Simulation summary

We ran RPA@PBEsol on VFe2Rh (space group No. 139) (remark: doubtful: it includes the strain energy of another functional's geometry) and found that its ΔHf is -0.1 eV per atom.
We ran HSE06 on Mo3Au2 (space group No. 139) and found that its ΔHf is 0.2 eV per atom.
We ran LDA on Li2Mg2SbBi (space group No. 99) and found that its ΔHf is -0.5 eV per atom.
We ran GAM on stannite Cu2HgGeS4 and found that its ΔHf is -0.2 eV per atom.
When Cs2ZnGeCl6 (space group No. 225) is calculated with r2SCAN+SOC (remark: doubtful: the cell's symmetry or starting geometry may have kept it from a lower structure), the ΔHf is -1.6 eV per atom.
When PbGe2Si5 (space group R3m) is calculated with LDA (remark: doubtful: it includes the strain energy of another functional's geometry), the ΔHf is 0.2 eV per atom.
When ordered CuAl0.5Ga0.5S2 (space group No. 82) is calculated with PET-OMAD-S (machine-learned potential), the ΔHf is -0.7 eV per atom.
We ran PBEsol on Mg2ScWS3O3 (space group No. 1) and found that its ΔHf is -1.8 eV per atom.
We ran r2SCAN on CsTl2NbTe4 (space group No. 121) and found that its ΔHf is -0.6 eV per atom.
When ScYS3 (space group No. 161) is calculated with BLYP, the ΔHf is -2.2 eV per atom.
We ran PBEsol on RbH2SI (space group No. 51) and found that its ΔHf is -0.8 eV per atom.
When Bi4Se3O4 (space group No. 38) is calculated with SCAN+rVV10 (remark: doubtful: it includes the strain energy of another functional's geometry), the ΔHf is -0.8 eV per atom.
We ran PBEsol on FrNa2AsTe4 (space group No. 121) and found that its ΔHf is -0.5 eV per atom.
When In4GaP2As3 (space group R3m) is calculated with PET-OMat-S (machine-learned potential), the ΔHf is -0.2 eV per atom.
When Ca2SnSe3 (space group No. 164) is calculated with PET-OMAD-S (machine-learned potential), the ΔHf is -1.5 eV per atom.
When Be5Ti (space group No. 191) is calculated with HSE06, the ΔHf is -0.2 eV per atom.
When BaMg2S3 (space group No. 164) is calculated with r2SCAN, the ΔHf is -1.8 eV per atom.
We ran r2SCAN on ZrNiZnAl (space group No. 164) and found that its ΔHf is -0.5 eV per atom.
We ran RPA@r2SCAN on Al3Ge (space group No. 221) and found that its ΔHf is 0.2 eV per atom.
When BaCa8As6 (space group No. 148) is calculated with PBEsol, the ΔHf is -1.1 eV per atom.
We ran HSE06 on Mo3Rh5 (space group No. 38) and found that its ΔHf is -0.3 eV per atom.
When YRu6P4 (space group P-6m2) is calculated with PET-OMAD-S (machine-learned potential), the ΔHf is -0.8 eV per atom.
When Na2AgAuSe2 (space group P-6m2) is calculated with WC, the ΔHf is -0.6 eV per atom.
We ran LDA on In5Ga2N3As4 (space group R3m) (remark: doubtful: it includes the strain energy of another functional's geometry) and found that its ΔHf is 0.0 eV per atom.
When V2AuC (space group No. 166) is calculated with r2SCAN, the ΔHf is -0.5 eV per atom.
We ran r2SCAN+rVV10 on NbTiMoS6 (space group No. 156) and found that its ΔHf is -1.2 eV per atom.
When MoMn2Al (space group No. 225) is calculated with AM05, the ΔHf is -0.2 eV per atom.
We ran MS-PBEl on ZnYSn2 (space group No. 139) (remark: doubtful: it includes the strain energy of another functional's geometry) and found that its ΔHf is -0.5 eV per atom.
When VMoSi2 (space group No. 25) is calculated with PET-MAD-S 1.6 (machine-learned potential) (remark: doubtful: it relaxed to a cell whose proportions differ from the given one's by over 8%), the ΔHf is -0.2 eV per atom.
When Cs2K2ZnBi2 (space group No. 166) is calculated with HSE06, the ΔHf is -0.4 eV per atom.
When TiSe (space group No. 62) is calculated with TPSS (remark: doubtful: it includes the strain energy of another functional's geometry), the ΔHf is -1.2 eV per atom. When TiSe (phase not stated) is measured, the formation enthalpy is -222 kJ/mol (298.15 K, provisional value, uncertainty 42 kJ/mol, phase homogeneity range uncertain, calorimetry).
When TaTiCo4Al4 (space group No. 65) is calculated with HSE06, the ΔHf is -0.4 eV per atom.